{"formula": "Mg₄Sb₂O", "sg": "I4/mmm", "xc": "SevenNet-l3i5 (machine-learned potential)", "formation energy [eV per atom]": -0.97}
{"formula": "ordered Ge₂.₅Si₀.₅N₄", "sg": "Pm", "case": "-3.6% (001) biaxial strain, out-of-plane dimension fixed", "xc": "GGA-PBE", "calculated direct band gap [eV]": 3.195}
{"formula": "Mn₂ZnSe₄", "sg": "Fd3̄m", "case": "biaxial ε∥ = -0.5%, (001) plane", "xc": "CHGNet 0.3.0 (machine-learned potential)", "total energy per atom referenced to zero strain [meV atom⁻¹]": 0.052, "average in-plane stress (tensile positive) [GPa]": -0.110}
{"formula": "MoMnGe₂", "sg": "P2₁", "case": "biaxial ε∥ = +2%, (001) plane", "xc": "GGA-PBE", "unit-cell parameter a [angstrom]": 5.032, "cell length b [angstrom]": 4.980, "unit cell dimension c [angstrom]": 4.882, "ρ_calc [g/cm3]": 8.040, "average nearest-neighbour interatomic distance [angstrom]": 2.515, "smallest first-neighbour distance of germanium [angstrom]": 2.510}
{"formula": "AlCo", "sg": "R3̄m", "case": "uniaxially strained by -1.5% along [112̄0]", "xc": "GGA-PBEsol", "average volume per atom [Å³ per atom]": 11.9}
{"formula": "Al₃ScO₆", "sg": "R3", "xc": "SevenNet-l3i5+D3(BJ) (machine-learned potential)", "formation energy [eV per atom]": -3.19}
{"formula": "Al5Co3", "sg": "Im-3m", "xc": "WC", "electronic density of states near the Fermi level (within about 0.2 eV) [states/eV per atom]": 0.580, "spin polarization near the Fermi level [%]": 2.82, "maximum local spin moment [μ_B]": 0.062}
{"formula": "Al₂GaAuSb₄", "sg": "Cm", "xc": "GGA-PBEsol", "electronic density of states near the Fermi level (within about 0.2 eV) [states/eV per atom]": 0.392}
{"formula": "GeS", "case": "2D sheet, uniaxial ΔL/L0 = +1.2% along the in-plane direction orthogonal to a shortest lattice vector", "xc": "GGA-PBE", "electron affinity χ [eV]": 3.27}
{"formula": "MnNiP", "sg": "P-62m", "xc": "revTPSS", "net magnetization [μB/atom]": 0.75}
{"formula": "Y3Sc3GaN7", "sg": "R3m", "xc": "DFT-LDA", "remark": "doubtful: the gap is so narrow that the bands may be crossed or inverted", "calculated E_gap [eV]": 0.10}
{"formula": "K₃TeF", "sg": "Pm3̄m", "case": "biaxial ε∥ = -1.2%, (001) plane", "xc": "PET-OMat-S (machine-learned potential)", "total energy per atom referenced to zero strain [meV atom⁻¹]": 1.282, "average in-plane stress (tensile positive) [GPa]": -0.583}